r²SCAN+rVV10 gives AuSbTe3 in R-3m a volume of 28.4 Å³/atom.
r²SCAN+rVV10 predicts that Hf2Se5 in Cmcm has a volume of 26.8 Å³/atom.
r²SCAN+U predicts that MnGeO2(BO3) in P21/c has a volume of 9.9 Å³/atom.
r2SCAN gives MgCN2 in I-42d a volume of 7.6 Å³/atom.
r2SCAN predicts that Rb3LuNb2O8 in P-3m1 has a volume of 18.4 Å³/atom.
r²SCAN+rVV10 gives ZrRuF8 in P4/mmm a volume of 12.3 Å³/atom.
r2SCAN predicts that BaRuI6 in P-1 has a volume of 43.5 Å³/atom.
r2SCAN predicts that In4C in Pm-3m has a volume of 22.1 Å³/atom.